Mn$_{3}$YZn$_{9}$ in C2/m; PBEsol+DMFT (remark: not the ground state); max. long-lived d moment (PM state) 2.701 μB; largest instantaneous d-shell magnetic moment 3.042 μB
Al$_{5}$RhZr in P4/mmm; PBEsol+DMFT; max. long-lived d moment (PM state) 0.000 μB; largest instantaneous d-shell magnetic moment 1.075 μB; quasiparticle mass enhancement 1/Z 1.007